Computed values

DFT-r2SCAN gives EuZnIO6 (P312, No. 149) a net magnetic moment μ of 0.67 μB per atom. DFT-r2SCAN predicts that Li2BaCaI6 (Amm2, No. 38) has a calculated band gap of 3.45 eV. DFT-r2SCAN predicts that KBH4 (P4_2/nmc, No. 137) has a density of 1.25 g/cm3, a formation energy with respect to competing phases of -126 meV atom⁻¹ and an atomization energy per atom of 3.19 eV per atom. In the lab, KBH4 (cubic, Fm-3m) shows a density of 1178 kg/m³, or 1.178 g/cm³ (298 K). DFT-r2SCAN predicts that Ca2LuRuO6 (P21/c) has an average volume per atom of 12.4 Å³/atom. DFT-r2SCAN predicts that Rb2Ag2GeS4 (C2/c, No. 15) has a net magnetic moment μ of 0.00 μB per atom. DFT-r2SCAN gives Y2In3N5 (P2_1, No. 4) a net magnetic moment μ of 0.00 μB per atom. r2SCAN+U predicts that NiCr(BO3)2 (P1, No. 1) has a calculated band gap of 0.34 eV. r2SCAN+rVV10 gives Tl3SbTe4 (I-43m, No. 217) a density of 7.52 g/cm3, a formation energy with respect to competing phases of 55 meV atom⁻¹ and an atomization energy per atom of 2.69 eV per atom. DFT-PBE predicts that YCu2BeSi (I4mm, No. 107) has a density of 5.61 g/cm3, a formation energy with respect to competing phases of 53 meV atom⁻¹, an atomization energy per atom of 4.31 eV per atom and a DOS(EF) of 0.39 per eV per atom. DFT-PBE predicts that K2HfTe3 (Cmc2_1, No. 36) has a net magnetic moment μ of 0.00 μB per atom. DFT-r2SCAN gives Li4SmMg4Cd (P4/m, No. 83) an average volume per atom of 21.9 Å³/atom. DFT-r2SCAN gives Mg2ScCr3S8 (R-3m, No. 166) a largest local moment of 2.79 μB, a Js of 0.00 T and an E(lowest non-FM order) − E(FM) of -2 meV per magnetic atom. DFT-r2SCAN predicts that NaMnZnSb2 (P3m1, No. 156) has a largest local moment of 4.08 μB, a Js of 0.36 T, a spin polarization ratio at the Fermi energy (absolute value) of 62 % and an E(lowest non-FM order) − E(FM) of 12 meV per magnetic atom. DFT-r2SCAN gives TiPN3 (C2/c) a density of 4.08 g/cm3, a formation energy with respect to competing phases of -17 meV atom⁻¹ and an atomization energy per atom of 5.51 eV per atom. r2SCAN+rVV10 predicts that NaNdSe2 (P-3m1, No. 164) has an E_f of -1.91 eV per atom. r2SCAN+rVV10 gives post-aragonite SrCO3 (Pmmn) an E_f of -2.43 eV per atom. In the lab, SrCO3 (Pnma) shows a formation enthalpy of -1220.1 kJ/mol (298 K). HSEsol gives Ca2PdN2 (Immm, No. 71) a calculated band gap of 2.07 eV. DFT-r2SCAN gives matlockite-type BaClF (P4/nmm, No. 129) a net magnetic moment μ of 0.00 μB per atom. r2SCAN+U gives CdGaCrF5 (Pmmm, No. 47) a formation energy with respect to competing phases of 282 meV atom⁻¹. DFT-r2SCAN gives LiMn3C (Pm-3m, No. 221) an elastic shear modulus of 64 GPa and a Young modulus of 154 GPa. DFT-r2SCAN predicts that Ca3Mn5O12 (R3, No. 146) has a largest local moment of 4.11 μB, a Js of 0.00 T and an E(lowest non-FM order) − E(FM) of -33 meV per magnetic atom. DFT-HSE06 gives Cs2RbAu3 (P-3m1) a calculated minimum direct band gap of 1.80 eV. DFT-r2SCAN gives B2 RhGa(211) surface a surface formation energy of 1.52 J/m^2. DFT-r2SCAN gives Na3SbS4 (I-43m) an E_f of -0.94 eV per atom.